First-principles data

Ni2AuCuN (P4/mmm) was studied in PET-OMat-S (machine-learned potential), where its V/N equals 11.5 Å³ per atom. Within MACE-MPA-0 (machine-learned potential), Zr4Fe7Ge6 (Im-3m) is found to have a V/N of 14.8 Å³ per atom. Within PET-OMat-S (machine-learned potential), CrPt4RhP (P4/mmm) is found to have a V/N of 15.0 Å³ per atom. Ti2Pd3NiGe3 (Amm2) (-2.25% biaxial strain in the (001) plane) was studied in PET-MAD-S 1.6 (machine-learned potential), where its V/N equals 14.8 Å³ per atom.